{"formula": "(110) cubic MgZrIrAl surface", "sg": "F-43m, cubic", "case": "4.5 Å thick layer", "xc": "vdW-DF-cx", "remark": "doubtful: it includes the strain energy of another functional's geometry", "E_surf [J m-2]": 1.78}
{"formula": "(100) orthorhombic Nb5Fe surface", "sg": "Cmmm, orthorhombic", "case": "9.1 Å thick layer", "xc": "GGA-PBEsol", "E_surf [J m-2]": 2.41}
{"formula": "(100) tetragonal Sc4SbTe3 surface", "sg": "I4/mmm, tetragonal", "case": "11.6 Å thick layer", "xc": "GGA-PBEsol", "E_surf [J m-2]": 0.38}
{"formula": "(111) cubic Rb2ReBr6 surface", "sg": "Fm-3m, cubic", "case": "12.1 Å thick layer", "xc": "r²SCAN", "remark": "not the ground state", "E_surf [J m-2]": 0.08}
{"formula": "Hf2NiCu3Ga2", "sg": "P3m1", "case": "(11-20) surface, 4.1 Å film", "xc": "HSEsol", "remark": "doubtful: it includes the strain energy of another functional's geometry", "E_surf [J m-2]": 1.92}
{"formula": "(010) orthorhombic YGe2NbO6 surface", "sg": "Amm2, orthorhombic", "case": "12.4 Å thick layer", "xc": "r²SCAN+D3(BJ)-ATM", "E_surf [J m-2]": 0.71}
{"formula": "(001) scheelite-type BaWO4 surface", "sg": "I41/a, tetragonal", "case": "9.4 Å thick layer", "xc": "r²SCAN", "E_surf [J m-2]": 0.45}
{"formula": "(010) orthorhombic Fe5As surface", "sg": "Cmmm, orthorhombic", "case": "5.9 Å thick layer", "xc": "HSE", "remark": "doubtful: it includes the strain energy of another functional's geometry", "E_surf [J m-2]": 2.50}
{"formula": "CoAg2Cu", "sg": "R3m", "case": "(11-20) surface, 4.1 Å film", "xc": "GGA-PBEsol", "E_surf [J m-2]": 1.43}
{"formula": "La3Ga3Ge", "sg": "Imm2", "case": "(010) surface, 11.1 Å film", "xc": "GGA-PBEsol", "E_surf [J m-2]": 1.24}
{"formula": "(001) orthorhombic VW5Mo6 surface", "sg": "Immm, orthorhombic", "case": "13.3 Å thick layer", "xc": "HSE", "remark": "doubtful: it includes the strain energy of another functional's geometry", "E_surf [J m-2]": 3.48}
{"formula": "(10-10) hexagonal FeAl6Ge2 surface", "sg": "P-62m, hexagonal", "case": "11.7 Å thick layer", "xc": "WC", "remark": "doubtful: it includes the strain energy of another functional's geometry", "E_surf [J m-2]": 0.82}